At the scalar-relativistic MP2 level, a single gas-phase pair of neutral Fe and Y atoms (lowest electronic state found, head-on collision, by centre-of-mass energy) (remark: not checked against measurements) shows a classical turning point at 100 eV of 0.993 angstrom and a classical turning point at 300 eV of 0.796 angstrom.
According to r²SCAN, fluorine substituting for oxygen in amorphous indium gallium zinc oxide (In:Ga:Zn = 2:3:1) (at an O site originally bonded to Ga at 1.87 Å, In at 2.12 Å, In at 2.14 Å) (remark: a learned potential made the glass; not checked against measurements; one site in one model; in a larger cell the conduction band may take its electrons; includes a lasting rearrangement of the glass) has an Ec − ε(−/+) of -0.45 eV.
At the r²SCAN level, (Mg, Hf)-codoped w-AlN with Mg on 16.7% and Hf on 16.7% of cation sites (stress-free, one quasi-random Al32Mg8Hf8N48 cell) (remark: not checked against measurements) shows an a-axis length of 3.239 angstrom and a unit-cell edge c of 5.046 angstrom.
At the r2SCAN+rVV10 level, the reaction O-H* + Ru(EtCp)2 → O-Ru(EtCp)* + EtCpH (Ru(EtCp)2 = bis(ethylcyclopentadienyl)ruthenium) at a full inhibitor layer of (dimethylamino)trimethylsilane (bound by SiMe3(NMe2) + H* → SiC3H9* + C2H7N; 2.5 per nm²), less one molecule per cell, on non-crystalline RuO₂ skin on Ru(0001) carrying 3.8 OH groups per nm² (native oxide of ruthenium, modelled) (1.57 nm² cell) (remark: not checked against measurements; its electronic state is in doubt; one patch of a glass that a learned potential made) shows a ΔE, separated reactants → adsorbed products of 1.12 eV.
According to HISS, an O vacancy with added F near the interface of amorphous Al2O3 on amorphous In3GaZn2O8 (0.6 Å into the amorphous In3GaZn2O8 from interface 2) (remark: one site in one model; not checked against measurements) has a binding energy of F relative to a free F atom (positive if bound), charge state +1 before and after binding of 6.81 eV.
At the optB88-vdW//rev-vdW-DF2 level, the bond scission of adsorbed CH₃OH that gives CH₃O* and H* on ruthenium (101̄5) (remark: the same calculation in rev-vdW-DF2 missed its lab check) shows an ETS − EIS, with the adsorbed reactant as initial state of 0.46 eV and a transition-state energy relative to the gas-phase reactant of -0.58 eV.
At the r2SCAN ΔSCF level, an In atom (with a share of the trapped electrons; neighbours O at 2.11, 2.20, 2.32 and 2.56 Å; nearest metal In at 2.90 Å; 4.99 Å from the defect) at an O vacancy holding one H (charge -1; as H on metal; the missing O was bonded to 3 In and 1 Zn; nearest metals Zn at 1.9 Å, In at 2.2 Å, In at 2.2 Å, In at 2.8 Å and Zn at 3.5 Å) in a-In–Ga–Zn–O with cation ratio In:Ga:Zn = 2:1:1 (remark: not checked against measurements; a learned potential made the glass; it may ionize in a larger cell; metals trap two of the electrons, and in HSE06 such forms are almost never as stable as charge +1; without the cell's charged background, about 0.2 eV higher per unit of positive charge) shows a ΔBE(In 3d) relative to the In mean in the defect-free film of -0.35 eV.
At the HSE06//r2SCAN+rVV10 level, rearranged OH-terminated amorphous Al₂O₃ with 5.4 OH/nm² replaced by F (1.11 nm² cell) (remark: a rebuilt layer, which a real surface needn't reach; one patch of a glass that a learned potential made) shows a vacuum-level shift ΔE_vac from the unmodified surface, with the slab-interior potential as reference of 1.69 eV.